MS2 gives indium gallium aluminum arsenide (In2GaAlAs4) in #115 (remark: doubtful: it includes the strain energy of another functional's geometry) an E_form of -0.33 eV atom⁻¹.
PBEsol gives a nanosheet of tungsten(IV) telluride (bilayer, parallel stacking, Te above a hollow site) (remark: doubtful) an ionisation energy of 4.72 eV.
In experiments on Mo (Im-3m), the band gap is 0 eV (a metal, no gap). PBE gives Mo in Im-3m a calculated bandgap of 0.00 eV.
PET-OMat-S (machine-learned potential) gives strontium gallium silicide (SrGaSi) in #51 (superlattice with 1/1 periodicity) a volume per atom of 24.1 Å^3/atom.
LDA predicts that a nanosheet of MoSTe (bilayer, parallel stacking, Te above a hollow site) (remark: doubtful) has a work function of 6.07 eV.
PET-OMat-S (machine-learned potential) predicts that Ni2SeTe in #187 has an E_form of -0.19 eV atom⁻¹.
WC gives tantalum diarsenide in #139 a density of states within about 0.4 eV of the Fermi energy of 0.469 states/eV per atom.
HSE06 gives a nanosheet of ZrSSe (parallel-stacked bilayer, Se on top of Zr) (remark: doubtful) an ionisation energy of 6.09 eV.
PBE0@PBE predicts that cesium cadmium lead fluoride (Cs2CdPbF6) in #225 (superlattice with 1/1 periodicity) has a calculated bandgap of 5.82 eV.
PBEsol gives titanium vanadium oxide (TiVO4) in #113 (superlattice with 2/2 periodicity) a density of states within about 0.4 eV of the Fermi energy of 0.395 states/eV per atom, a spin polarization around the Fermi energy of 81.05 % and a largest single-site spin moment (m_max) of 0.925 μ_B.
PBE+D3(BJ) gives a nanosheet of indium(II) selenide (two monolayers in the same orientation, selenium above selenium) a calculated lowest direct band-gap energy E_dir of 1.256 eV.
LDA gives a sheet of GeSb2S4 (two layers, parallel, S over Ge) (remark: doubtful) a work function of 6.00 eV.